DFT results

formula	symmetry	method	result	expt.
CuGaS2	R-3m	PBEsol	orientationally averaged effective hole mass (harmonic average) 0.603 m_0; G_VRH 19.64 GPa; isotropic Young's modulus in the Voigt–Reuss–Hill (VRH) scheme 54.30 GPa; elastic constant C11 102.8 GPa; elastic constant C12 37.15 GPa	CuGaS2 (phase not stated): hole mass 0.69 m_e (average)
In4Al2PAs5	P3m1, No. 156	WC	orientationally averaged effective hole mass (harmonic average) 0.086 m_0	-